{"compound": "BeSnPAs", "space_group": "#24", "method": "PET-MAD-S 1.6 (machine-learned potential)", "formation energy per atom [eV/atom]": -0.27}
{"compound": "LiAgSe", "space_group": "Cmme", "method": "rSCAN", "formation energy per atom [eV/atom]": -0.75}
{"compound": "Mg3TaNb2N6", "space_group": "C2/m", "method": "TM", "remark": "doubtful: it includes the strain energy of another functional's geometry", "formation energy per atom [eV/atom]": -1.16}
{"compound": "InAlBP3", "space_group": "#31", "method": "r2SCAN", "formation energy per atom [eV/atom]": -0.31}
{"compound": "MoCoPt2", "space_group": "Cmcm", "method": "SevenNet-0 (machine-learned potential)", "formation energy per atom [eV/atom]": -0.31}
{"compound": "MgAs2", "space_group": "#33", "method": "WC", "formation energy per atom [eV/atom]": -0.23}
{"compound": "Nb5TaIr2", "space_group": "P-4m2", "method": "SevenNet-l3i5 (machine-learned potential)", "formation energy per atom [eV/atom]": -0.40}
{"compound": "TlMgInI2Br4", "space_group": "#5", "method": "PBEsol", "formation energy per atom [eV/atom]": -1.09}
{"compound": "Y4AuZn2Al", "space_group": "#166", "method": "HSE06", "remark": "doubtful: it includes the strain energy of another functional's geometry", "formation energy per atom [eV/atom]": -0.56}
{"compound": "Ca2Rh3Sb", "space_group": "#166", "method": "LDA", "formation energy per atom [eV/atom]": -0.65}
{"compound": "BaSrZnF6", "space_group": "#44", "method": "r2SCAN+rVV10", "remark": "doubtful: it includes the strain energy of another functional's geometry", "formation energy per atom [eV/atom]": -3.58}
{"compound": "Ti3Cu", "space_group": "#139", "method": "PET-MAD-S 1.6 (machine-learned potential)", "formation energy per atom [eV/atom]": 0.03}
{"compound": "ScCoPdIn", "space_group": "#216", "method": "optB88-vdW", "formation energy per atom [eV/atom]": -0.51}
{"compound": "Hf3Ti6CN2", "space_group": "#12", "method": "AM05", "formation energy per atom [eV/atom]": -0.95}
{"compound": "ordered Sn0.5Ge0.5N", "space_group": "#194", "method": "PET-OMat-S (machine-learned potential)", "formation energy per atom [eV/atom]": 0.41}
{"compound": "Ba2MgAu", "space_group": "Amm2", "method": "MACE-MPA-0 (machine-learned potential)", "formation energy per atom [eV/atom]": -0.39}
{"compound": "NaGaSn", "space_group": "#194", "method": "r2SCAN", "formation energy per atom [eV/atom]": -0.17}
{"compound": "TaPd2P2", "space_group": "#164", "method": "r2SCAN", "formation energy per atom [eV/atom]": -0.50}
{"compound": "Cs2N3I", "space_group": "#127", "method": "LDA", "remark": "doubtful: it includes the strain energy of another functional's geometry", "formation energy per atom [eV/atom]": -1.05}
{"compound": "MgY2Cu", "space_group": "P4mm", "method": "LAK", "formation energy per atom [eV/atom]": -0.03}
{"compound": "Ti2Sn2PtS10", "space_group": "P-3m1", "method": "HSE06", "remark": "doubtful: it includes the strain energy of another functional's geometry", "formation energy per atom [eV/atom]": -0.82}
{"compound": "La2InCu", "space_group": "Fm-3m", "method": "BEEF-vdW", "formation energy per atom [eV/atom]": -0.30}
{"compound": "Mo2IrNi", "space_group": "#47", "method": "r2SCAN", "formation energy per atom [eV/atom]": -0.13}
{"compound": "YCu2Al", "space_group": "#166", "method": "MS-B86bl", "remark": "doubtful: it includes the strain energy of another functional's geometry", "formation energy per atom [eV/atom]": -0.38}
{"compound": "Hf2TiSeS5", "space_group": "#1", "method": "r2SCAN+D3(BJ)", "formation energy per atom [eV/atom]": -1.72}
{"compound": "TiSeHI", "space_group": "#160", "method": "r2SCAN+D3(BJ)", "formation energy per atom [eV/atom]": -0.90}
{"compound": "BaMgIn2", "space_group": "#225", "method": "TPSS", "formation energy per atom [eV/atom]": -0.29}
{"compound": "LiLa2CuO2S2", "space_group": "#115", "method": "SevenNet-0 (machine-learned potential)", "formation energy per atom [eV/atom]": -2.29}
{"compound": "Cd2SnSiAs4", "space_group": "#82", "method": "BEEF-vdW", "formation energy per atom [eV/atom]": -0.11}
{"compound": "ordered Rb0.5K0.5F", "space_group": "#225", "method": "PET-MAD-S 1.6 (machine-learned potential)", "formation energy per atom [eV/atom]": -2.86}
{"compound": "K2H6GeO6", "space_group": "R-3", "method": "optPBE-vdW", "formation energy per atom [eV/atom]": -1.43}
{"compound": "LiBiS", "space_group": "#11", "method": "vdW-DF3-opt2", "formation energy per atom [eV/atom]": -0.79}